According to r2SCAN+rVV10//rev-vdW-DF2, Ir(cyclo[CH2CHCHCHCHCH])(EtCp) adsorbed on Ir(111) (remark: the same calculation in rev-vdW-DF2 missed its lab check) has a formation energy (against Ir(s), CH4(g) and H2(g)) of 11.86 eV.
According to RPBE//rev-vdW-DF2, SiH2OH* → SiH2* + OH* on Mo(110) has an activation barrier from the adsorbed reactant of 0.71 eV.
At the r2SCAN+rVV10 level, SiH4 on the bare cobalt (0001) surface (coverage 1.19 per nm², reacted: split into SiH3 (on Co) and H (on Co), 1 Si-H bond opened) shows a net Bader charge on the adsorbate's original atoms of -0.38 e, a work function change on adsorption of -0.45 eV and a magnitude of the adsorbate's Hirshfeld spin moment of 0.07 μB.
At the LAK on r2SCAN geometries level, an H atom (neighbours Ga at 1.58 Å (which has 3 O), Ga at 1.98 Å (4 O); nearest O at 2.35 and 2.54 Å) at an O vacancy holding one H (charge -1; as H on metal; the missing O was bonded to 3 Ga; nearest metals Ga at 1.4 Å, Zn at 2.0 Å, Ga at 2.3 Å, Zn at 3.0 Å and Ga at 3.2 Å) in non-crystalline In–Ga–Zn oxide with [In]:[Ga]:[Zn] = 1:2:1 (remark: such values missed their lab check, which had only other elements; a learned potential made the glass; metals trap two of the electrons, and in HSE06 such forms are almost never as stable as charge +1) shows a quadrupole coupling C_Q of ²H of 0.074 MHz and a field-gradient asymmetry η of 0.31.
At the HSE06 level, interstitial O in amorphous InGaZnO4 of low density (5.53 g/cm³) (at a site where it rests at charge 0 as a peroxide ion, with O bonded to Ga at 1.91 Å, Zn at 2.02 Å, and O bonded to Zn at 1.90 Å, In at 2.20 Å, Fermi level at the conduction band minimum, against ½O2) (remark: a learned potential made the glass; not checked against measurements, and a related check on crystals missed; one site in one model) shows a formation energy (charge 0) of 1.13 eV and a formation energy (charge -2) of -1.31 eV.
At the PBEsol on HSE06 geometries level, the Fe_Hf defect in HfZrO4 [Pc] (polar orthorhombic phase, Hf and Zr in alternate (001) planes, charge +2, spin 2, about C1 symmetry, nucleus: Zr with 7 O at 2.01 to 2.35 Å, 3.28 Å from the atom with the most spin) (remark: hardly checked against measurements for such a metal; a lower, rearranged state exists; the ground state is unsure; the isotropic part is numerically unsure by about 3 MHz; the isotropic part lacks core polarization) shows an isotropic ⁹¹Zr hyperfine coupling a of -4.64 MHz.
At the CCSD(T)//ωB97X-D3(BJ) level, the gas-phase dissociative electron attachment e⁻ + GeH(NH2) → Ge(NH2)⁻ + H (remark: not checked against measurements) shows a thermochemical threshold energy at 0 K of 2.72 eV.
At the r2SCAN+rVV10 level, an O atom (bonded to C; one of 2 alike) of gaseous carbon dioxide (CO2) (molecule in vacuo) shows a bond length O-C of 1.16 Å.
At the r2SCAN level, V_O with added H near the a-SiO2/a-InGaZnO4 interface (model 2) (z = 0.5 Å into amorphous InGaZnO4, with z = 0 at interface 1) (remark: one site in one model; includes a wider rearrangement of the stack; not checked against measurements) shows a binding energy (positive if bound) relative to a free H atom (charge +1 before and after) of 3.46 eV.
According to LAK + Boltzmann transport with a constant mean free path, fcc K (r²SCAN geometry) (remark: the same calculation in r2SCAN missed its lab check) has an ordinary weak-field Hall coefficient at 295 K (negative if electron-like) of -4.80 ×10⁻¹⁰ m³/C.
According to HSE06, Ga on As's site in zinc-blende GaAs [F-43m] (charge -1, spin 1/2, about C3v symmetry, nucleus: Ga with 3 As at 2.45 to 2.46 Å and 1 Ga at 2.55 Å, 2.55 Å from the atom with the most spin) (remark: the isotropic part lacks core polarization) has a principal ⁶⁹Ga hyperfine value (smallest in size) of 466 MHz, a principal ⁶⁹Ga hyperfine value (middle in size) of 466 MHz and a principal ⁶⁹Ga hyperfine value (largest in size) of 677 MHz.
According to rev-vdW-DF2//r2SCAN+rVV10, the reaction [C4H9S]* + Hf(MeCp)2Me(OMe) → Me* + [C4H9S]Hf(MeCp)2(OMe)* (Hf(MeCp)2Me(OMe) = methoxo(methyl)bis(methylcyclopentadienyl)hafnium) at a full inhibitor layer of butanethiol (bound by BuSH → C4H9S* + ½ H2; 6.1 per nm²) on clean copper (111) surface (simulation cell cross-section 1.48 nm²) (remark: not checked against measurements; a higher saddle may lie on the way; an inhibitor lifts off the surface, over an unknown barrier; includes a rearrangement of the surface; the top may be a constrained point on the way into the layer) has a transition-state energy (relative to the separated reactants) of 1.83 eV.
According to HSE06 ΔSCF on r2SCAN geometries, the Al_i defect in wurtzite AlN [P6_3mc] (charge -1, atom: Al with 1 N at 1.80 Å and 5 Al at 2.18 to 2.59 Å, part of the defect) (remark: such values missed their lab check, which had only other elements) has a core-level Al 2p binding-energy shift (relative to the perfect crystal) of -2.92 eV.
At the r2SCAN+rVV10 level, Mo single atom on defective free-standing 1H-WS2 monolayer with a four-atom vacancy (1 W + 3 neighbouring S) cut from the upper side (at the energy maximum along the penetration reaction coordinate) (remark: the spin state depends on the k-mesh; the top is a crossing of two electronic states) shows a Hirshfeld moment of Mo of 0.20 μB and a net spin moment of 2 μB.
According to r2SCAN+rVV10, the reaction O-H* + Mo(NtBu)2(NMe2)2 → O-Mo(NtBu)(NHtBu)(NMe2)2* (Mo(NtBu)2(NMe2)2 = bis(tert-butylimido)bis(dimethylamido)molybdenum) on non-crystalline TiO2 with 4.1 surface OH groups per square nanometer (simulation cell cross-section 1.46 nm²) (remark: one patch of a glass that a learned potential made) has a length of the new H-N bond in the product of 1.02 Å and a length of the new Mo-O bond in the product of 2.35 Å.
At the r2SCAN level, a freestanding 0.44-nm-diameter nanowire oriented along the [2-1-10] direction of Os [P6_3/mmc] (3 atoms per unit cell, T = 300 K, transport along the wire axis) (remark: not checked against measurements; magnetic here, unlike the bulk, perhaps spuriously; another spin state competes) shows a ballistic conductance of 1.62 G₀, a ballistic conductance per cross-sectional area of 0.818 ×10¹⁵ S/m², a ratio to the bulk's ballistic conductance per area of 0.697, a ratio to the bulk's conductivity (at the same constant relaxation time) of 0.435 and a share of the ballistic conductance in the majority spin channel of 54 %.
According to RPBE + dilute-defect thermodynamics, the V_Si defect in RhSi [Pnma] (remark: the same calculation in r2SCAN missed its lab check on diffusion in compounds) has an effective (Arrhenius) formation energy at 300 °C (stoichiometric crystal) of 1.96 eV, an effective (Arrhenius) formation energy at 300 °C (0.2 at.% excess Rh) of 0.45 eV and an effective (Arrhenius) formation energy at 300 °C (0.2 at.% excess Si) of 3.30 eV.
According to transition-state theory on ωB97M-V//r2SCAN+rVV10, the reaction O-H* + Ru(EtCp)2 → O-Ru(EtCp)* + EtCpH (Ru(EtCp)2 = bis(ethylcyclopentadienyl)ruthenium) at a full inhibitor layer of benzoic acid (bound by PhCOOH + OH* → C7H5O2* + H2O; 0.7 per nm²) on methylated a-SiO2 representing SiOCH, with surface densities of 2.8 nm⁻² for Si-CH3 and 1.4 nm⁻² for OH (lateral cell area 1.45 nm², under 10 Pa of gas) (remark: not checked against measurements; an unconfirmed saddle; one patch of a glass that a learned potential made; the slab may have a lower form; with estimated vibrations) has a Arrhenius activation energy of the reaction from the adsorbed state (250 °C) of 2.70 eV, a log10 of the rate constant of the reaction from the adsorbed state in s⁻¹ (250 °C) of -12.8, a log10 of the reverse rate constant in s⁻¹ (250 °C) of 7.3 and a log10 of the reaction probability per collision (250 °C) of -23.4.
According to r2SCAN+rVV10, a free-standing (11-20) film of 3 cation layers cut from hexagonal (P-3m1) La2O3 (indexed on a 3.9 × 3.9 × 6.1 Å cell, bare) (remark: not checked against measurements) has a surface energy (mean of both faces) of 1.28 J/m², an energy relative to the bulk hexagonal (P-3m1) phase of 1103.7 meV per cation and a magnitude of the difference between its faces' vacuum levels of 0.01 eV.
At the ωB97M-V//r2SCAN+rVV10 with a CCSD(T) cluster correction level, the reaction N-H* + SiH3(NSi2H6) → N-SiH3* + disilazane (first ligand exchange) on β-Si3N4(0001) with 6.0 NH2 and 6.0 NH per nm² (1.50 nm² cell) (remark: r2SCAN+rVV10 missed its lab check on barriers; a higher saddle may lie on the way; a lower path may exist) shows an activation barrier (from the adsorbed state) of 1.14 eV, a transition-state energy (relative to the separated reactants) of 0.59 eV, a reverse barrier (from the adsorbed products) of 1.21 eV and an overall barrier (largest rise from any state to a later one, desorption included) of 1.14 eV.
According to r2SCAN molecular dynamics, one impact of a neutral 25 eV Cl atom on clean (110) surface of tungsten (incident along the normal, on a line that passes 0.87 Å from W at the top and 0.84 Å from W 2.1 Å below the top, slab at 0 K) (remark: one trajectory, not a mean) has a kinetic energy of the atoms that stay (at the run's end, after 315 fs) of 3.16 eV, a gain in potential energy (at the run's end, after 315 fs) of 4.45 eV and an energy carried off by the damping that stands for the surrounding solid (at the run's end, after 315 fs) of 3.12 eV.
According to optB88-vdW//rev-vdW-DF2, SiCl3 on the mixed cobalt/silicon-terminated CoSi (100) surface (remark: the same calculation in rev-vdW-DF2 missed its lab check) has a formation energy (against HCl(g), SiH4(g) and H2(g)) of -3.94 eV.
At the r2SCAN level, an In atom (bonded to 5 O; 3.22 Å from the defect) at interstitial H (charge -1; as H on metal; nearest metals Zn at 1.7 Å, In at 1.8 Å, Ga at 2.8 Å, In at 3.2 Å and Zn at 3.2 Å) in non-crystalline In–Ga–Zn oxide with [In]:[Ga]:[Zn] = 1:3:2 (remark: not checked against measurements; a learned potential made the glass; the structure isn't a minimum in HSE06; usually not the lowest form at this charge; without the cell's charged background, about 0.2 eV higher per unit of positive charge; with the core hole its sign may differ) shows an initial-state In 1s binding-energy shift (relative to its element's mean in the defect-free film) of 0.20 eV and an initial-state In 1s binding-energy shift (relative to the same atom without the defect) of -0.20 eV.
According to harmonic transition-state theory on optB88-vdW//rev-vdW-DF2, the surface reaction SiClF* → SiCl* + F* on the Si-terminated PtSi(011) surface (axes b < a < c) (remark: the same calculation in rev-vdW-DF2 missed its lab check on barriers) has a log10 of the forward rate constant in s⁻¹ (200 °C) of 5.4, a log10 of the forward rate constant in s⁻¹ (300 °C) of 6.7, a log10 of the forward rate constant in s⁻¹ (400 °C) of 7.5 and a log10 of the backward rate constant in s⁻¹ (300 °C, per site at unit coverages) of 3.5.
According to r2SCAN with semicore states, the 40 In atoms in non-crystalline In–Ga–Zn oxide with [In]:[Ga]:[Zn] = 5:1:3 (sample 4, generated by quenching, no defect introduced) (remark: such values missed their lab check, which had only other elements; a learned potential made the glass) has a mean size of the quadrupole coupling C_Q of ¹¹⁵In (over all) of 220 MHz, a mean size of the quadrupole coupling C_Q of ¹¹⁵In (over the 18 bonded to 5 O) of 248 MHz and a mean size of the quadrupole coupling C_Q of ¹¹⁵In (over the 22 bonded to 6 O) of 198 MHz.
At the HSE06 (partly with r2SCAN force constants) + T-matrix and Boltzmann transport level, the In_Zr defect in baddeleyite (ZrO2) (q = -1, defect density 1×10²⁰ cm⁻³, RTA at 300 K, without phonon-carrier scattering) (remark: the same calculation in r2SCAN missed its lab check on dopants that give free carriers; the defect's scattering is probably a little low; the host's anharmonic force constants fit less well than usual) shows a phonon frequency (below which 50% of the heat is carried) of 2.7 THz and a phonon mean free path (below which 50% of the heat is carried) of 31 nm.
According to rev-vdW-DF2, SiH3SiH2 adsorbed on the silicon-terminated (112) face of tetragonal MoSi2 already covered with 12.1 oxygen atoms per square nanometer (cell cross-section 1.24 nm^2) (remark: the surface itself rearranges; the layer has a lower arrangement that the search missed; may include a further rebuilding of the surface) has a net Bader charge on the adsorbate of 0.05 e, a work function change on adsorption of -0.46 eV and a highest harmonic wavenumber of the adsorbate of 2195 cm-1.
According to r2SCAN, the Ta_Ti defect in TiN [Fm-3m] (remark: not checked against measurements) has a solution energy (against bulk Ta and bulk Ti) of 1.70 eV.
At the r2SCAN + defect scattering theory level, Rh on Ta's site in Ta [Im-3m] shows a residual resistivity in the dilute limit of 2.30 μΩ cm per at.%.
According to harmonic transition-state theory on rev-vdW-DF2, the reaction Ru(C2H5)Cp(CO)2* → Ru(C2H5)Cp(CO)* + CO* on Ru(10-11) (remark: this method missed its lab check on barriers; the saddle is mainly another motion than the bond's breaking) has a log10 of the forward rate constant in s⁻¹ (200 °C) of 10.9, a log10 of the forward rate constant in s⁻¹ (300 °C) of 11.3, a log10 of the forward rate constant in s⁻¹ (400 °C) of 11.5 and a log10 of the reaction probability per collision from the gas (300 °C) of 0.0.
At the r2SCAN level, Heusler ScNi2In (r²SCAN geometry) shows a mean Fermi velocity of 5.39 ×10⁵ m/s.
According to LAK, A15 Mo3Os [Pm-3n] (r²SCAN geometry) has a ballistic conductance per area (across the (001) plane) of 0.844 ×10¹⁵ S/m², a ballistic conductance per area (across the (110) plane) of 0.885 ×10¹⁵ S/m² and a ballistic conductance per area (across the (111) plane) of 0.911 ×10¹⁵ S/m².